Within DFT-HSE06, rutile (TiO<sub>2</sub>) (+0.75% uniaxial deformation along [001]) is found to have a theoretical band gap E<sub>g</sub> of 3.39 eV. Experiment gives unstrained TiO2 (rutile, P42/mnm) a band gap of 3.1 eV (nominal reported gap).
Within GW (G0W0@LDA), rhombohedral BaTiO<sub>3</sub> is found to have a theoretical band gap E<sub>g</sub> of 4.16 eV. In the lab, BaTiO3 (tetragonal, P4mm) shows a band gap of 3.3 eV.
Within HSE06@PBE, a freestanding sheet of Hf<sub>3</sub>S<sub>5</sub>Te (biaxial in-plane strain ε = +3%) is found to have a theoretical band gap E<sub>g</sub> of 2.14 eV.
A freestanding sheet of MoW<sub>3</sub>Se<sub>6</sub>Te<sub>2</sub> was studied in DFT (LDA), where its theoretical band gap E<sub>g</sub> equals 1.38 eV.